Calculated properties

We ran r²SCAN+D3(BJ) on triclinic Zr3S2Te2Se2 (P1) and found that its mean distance from Te to its 3 nearest neighbours is 2.908 Å.
When monoclinic PbBi2Te2Se2 (P2/m) is calculated with r²SCAN+rVV10, the mean distance from Te to its 3 nearest neighbours is 3.105 Å and the mean distance from Se to its 3 nearest neighbours is 3.000 Å.
We ran HSE06 on monoclinic ordered AuInTe0.25Se1.75 (Pm) and found that its mean distance from Te to its 3 nearest neighbours is 2.738 Å and its mean distance from Se to its 3 nearest neighbours is 2.578 Å.
When triclinic ordered W2SnTe0.5S3.5Se2 (P1) is calculated with rev-vdW-DF2, the mean distance from Te to its 3 nearest neighbours is 2.920 Å.
When monoclinic Bi5SbTe2S7 (Cm) is calculated with r²SCAN+D3(BJ), the mean distance from Te to its 3 nearest neighbours is 2.993 Å and the mean distance from S to its 3 nearest neighbours is 2.816 Å.
We ran r²SCAN+D3(BJ) on monoclinic Ta3Te5Se (Cm) and found that its mean distance from Te to its 3 nearest neighbours is 2.809 Å and its mean distance from Se to its 3 nearest neighbours is 2.587 Å.
When monoclinic VSn2TaTe8 (P2/m) is calculated with r²SCAN+D3(BJ), the mean distance from Te to its 3 nearest neighbours is 2.871 Å.